Simulation summary

Formula	Space group	Method	Remark	Formation energy [eV per atom]	experimental value
Zr2PbO3	P-6m2	DFT (PBEsol)	-	-2.2	-
GaAlP2	P3m1	PET-OMAD-S (machine-learned potential)	-	-0.5	-
calcium lead chloride Ca₂PbCl₆	P-3m1	SevenNet-0 (machine-learned potential)	-	-2.0	-
ZnPbAl intermetallic	P4mm	DFT (PBE)	-	0.2	-
tantalum niobium oxide TaNbO₅	P1	r2SCAN+D3(BJ)-ATM	-	-2.9	-
Pb3Ti2SnO9	P4/mmm	WC	doubtful: it includes the strain energy of another functional's geometry	-2.0	-
tantalum vanadium tungsten sulfide TaVW₂S₈	Pmm2	SevenNet-0 (machine-learned potential)	doubtful: it includes the strain energy of another functional's geometry	-0.9	-
Nb4C3Si	P63/mmc	DFT (PBE)	doubtful: it includes the strain energy of another functional's geometry	-0.6	-
lanthanum bismuth aluminum oxide LaBiAl₂O₆	P4/mmm	DFT (PBE)	-	-2.7	-
gamma-indium sesquiselenide	-	DFT (PBE)	doubtful: it includes the strain energy of another functional's geometry	-0.5	In2Se3 (phase not stated): formation enthalpy -345.6 kJ/mol (298 K)
BiVO₄ (bismuth vanadium tetraoxide)	Cmmm	r2SCAN meta-GGA	doubtful: it includes the strain energy of another functional's geometry	-1.8	-
magnesium hafnium antimonide MgHfSb₂	R-3m	PET-OMAD-S (machine-learned potential)	-	-0.4	-